Computed values

PBEsol ΔSCF on r2SCAN+rVV10 geometries predicts that an O atom (in C2H4O2; bonded to C, and to Si of the surface; accepting an H bond from O) of reacted acetic acid (turned into C3H7O2 (with CH3 from the slab, on Si)) on trimethylsilylated α-cristobalite SiO2(101) (2.4 OSiMe3/nm², 2.4 OH/nm²) (coverage = 0.61/nm2) (remark: not checked against measurements; one of several forms of this termination; other products may be lower) has an O 1s binding energy shift relative to O bonded to C in gas-phase AcOH of -1.32 eV.
HSE06 ΔSCF on r2SCAN geometries gives an O atom (of a hydroxyl; neighbours Ga at 1.88 Å (which has 4 O), Ga at 2.12 Å (5 O), In at 2.39 Å (6 O); H at 0.999 Å; 1.0 Å from the defect) at interstitial H (charge +1; as a hydroxyl; nearest metals Ga at 2.3 Å, Ga at 2.3 Å, Ga at 2.5 Å, Ga at 2.9 Å and In at 3.2 Å) in a-InGaO (In:Ga = 1:1) (remark: a learned potential made the glass; without the cell's charged background, about 0.2 eV higher per unit of positive charge) an O 1s binding energy relative to the average for oxygen in the defect-free film of 1.42 eV.
r2SCAN ΔSCF predicts that the O atom (of those within 4 Å) whose 1s level changes most at an O vacancy (charge +2) in amorphous In-Ga-Zn-O (In:Ga:Zn = 1:1:4) (remark: not checked against measurements; a learned potential made the glass; without the cell's charged background, about 0.2 eV higher per unit of positive charge; some sites include a lasting rearrangement of the glass) has a ΔEB(O 1s) relative to the O average in the defect-free film (mean of 16 sites) of 0.36 eV, an Eb(O 1s, lowest of 16 sites) − Eb(O 1s, defect-free film mean) of -0.69 eV, a highest of 16 site-resolved oxygen 1s binding-energy shifts, with the oxygen mean in the defect-free film taken as zero of 1.28 eV, a mean O 1s core-level binding-energy shift over the 4 sites bonded to 1 In, 1 Ga and 1 Zn (relative to the O mean in the defect-free film) of 0.32 eV and an average O 1s chemical shift for oxygen bonded to 4 Zn (3 sites, relative to the mean oxygen binding energy in the defect-free film) of 0.46 eV.
HSE06 ΔSCF on HSE06+D3(BJ) geometries predicts that an O atom (bonded to 2 Hf at 1.94 to 1.98 Å with an angle of 109°; 3.0 Å from the defect's centre; 1.2 Å into the amorphous HfO2 from the interface) at an O dangling bond (backed by one Hf) with F in place of the O (charge 0; 1.3 Å into the amorphous HfO2 from the interface) in a stack of amorphous HfO2/monolayer WSe2 stack (remark: atoms' shifts narrowly missed their lab check; one small model of the interface) has a ΔBE (O 1s, same atom, with defect minus without) of -0.18 eV.
r2SCAN ΔSCF on HSE06 geometries gives an O atom (bonded to 4 Al at 1.83 to 2.01 Å; 2.2 Å from the defect's centre; 2.6 Å into the amorphous Al2O3 from the interface at the Ga face (0001) of Al0.25Ga0.75N) at an O vacancy (charge +2; 0.8 Å into the amorphous Al2O3 from the interface at the Ga face (0001) of Al0.25Ga0.75N) in a stack of Al2O3/Al0.25Ga0.75N(0001) (remark: atoms' shifts narrowly missed their lab check; one small model of the interface; the glass has partly ordered) an O 1s CLS vs. mean BE inside defect-free a-Al2O3 of 2.03 eV.
LAK ΔSCF on r2SCAN geometries predicts that the O atom (of those within 4 Å) whose 1s level changes most at an O vacancy holding one H (charge +1) in amorphous In-Ga-Zn oxide (In:Ga:Zn = 4:1:1) (remark: not checked against measurements; a learned potential made the glass; without the cell's charged background, about 0.2 eV higher per unit of positive charge; some sites include a lasting rearrangement of the glass) has a ΔEB(O 1s) relative to the O average in the defect-free film (mean of 12 sites) of 0.35 eV, an Eb(O 1s, lowest of 12 sites) − Eb(O 1s, defect-free film mean) of -0.11 eV and a highest of 12 site-resolved oxygen 1s binding-energy shifts, with the oxygen mean in the defect-free film taken as zero of 0.90 eV.
LAK ΔSCF on r2SCAN geometries gives an O atom (neighbours Zn at 1.95 Å (which has 4 O), Zn at 1.99 Å (5 O), Zn at 2.06 Å (5 O), In at 2.16 Å (6 O)) in amorphous In-Ga-Zn oxide (In:Ga:Zn = 1:1:2) (defect-free, quenched sample 6) (remark: not checked against measurements; a learned potential made the glass) an O 1s binding energy relative to the average for oxygen in the defect-free film of -0.44 eV.
LAK ΔSCF on r2SCAN geometries gives an O atom (neighbours Ga at 1.90 Å (which has 4 O), Zn at 1.96 Å (4 O), Zn at 2.08 Å (3 O), In at 2.23 Å (5 O); 2.67 Å from the defect) at interstitial H (charge -1; as H on metal; nearest metals Zn at 1.6 Å, Zn at 1.7 Å, Ga at 3.0 Å, In at 3.1 Å and Zn at 3.1 Å) in low-density a-InGaZnO4 model with ρ = 5.24 g·cm⁻³ (remark: not checked against measurements; a learned potential made the glass; usually not the lowest form at this charge; includes a lasting rearrangement of the glass; without the cell's charged background, about 0.2 eV higher per unit of positive charge) an O 1s binding energy relative to the average for oxygen in the defect-free film of 0.29 eV.
PBEsol ΔSCF on r2SCAN+rVV10 geometries predicts that an O atom (in CH3O; bonded to C, and to Si of the surface) of reacted MeOH (split into CH3O (on Si) and H (on N)) on pristine (0001) facet of β-phase Si3N4 (coverage = 0.67/nm2) (remark: not checked against measurements; the surface is metastable, as it has a lower form; other products may be lower) has a ΔBE(O 1s) vs. O bonded to H and C in MeOH(g) of -1.74 eV.
PBEsol ΔSCF on r2SCAN geometries gives a La-on-Hf substitution (LaHf) in ordered Hf0.5Zr0.5O2 (Pc, #7) (polar orthorhombic phase, Hf and Zr in alternate (001) planes, charge -1, atom: O with 2 Zr at 2.11 to 2.24 Å, 1 Hf at 2.15 Å and 1 La at 2.43 Å, 2.4 Å from the defect) (remark: such values missed their lab check) a ΔEB(O 1s) relative to the same site in the perfect lattice of -0.46 eV and an O 1s core-level binding energy shift relative to the average over O sites in the perfect crystal of -0.23 eV.
PBEsol ΔSCF on HSE06 geometries gives an O atom (bonded to 2 Si at 1.59 to 1.63 Å with an angle of 147°; 3.0 Å into the amorphous SiO2 from the SiO2/HfO2 interface nearest the channel's lower face) in a stack of HfO2/SiO2 on Si(001) (model 2) (remark: atoms' shifts narrowly missed their lab check; one small model of the interface) an O 1s core-level shift relative to the mean binding energy inside the amorphous SiO2 on the channel's top face of -0.10 eV, an O 1s binding energy shift due to initial-state effects, relative to the line averaged over the interior of the amorphous SiO2 film on the channel's upper side of -0.24 eV and a core-hole screening component of the oxygen 1s XPS shift from the mean peak position inside the amorphous SiO2 covering the channel's top face of 0.14 eV.
HSE06 ΔSCF on r2SCAN geometries predicts that an O atom (neighbours Zn at 1.93 Å (which has 4 O), Zn at 1.98 Å (3 O), In at 2.18 Å (5 O), In at 2.44 Å (5 O); 2.83 Å from the defect) at an O vacancy holding two H (charge 0; as two H on metals; the missing O was bonded to 2 In and 1 Zn; nearest metals Zn at 1.9 Å, In at 2.0 Å, In at 2.1 Å, In at 3.1 Å and In at 3.4 Å) in amorphous In-Zn oxide (In:Zn = 1:1) (remark: not checked against measurements; a learned potential made the glass; includes a lasting rearrangement of the glass) has an O 1s binding energy relative to the average for oxygen in the defect-free film of 0.07 eV.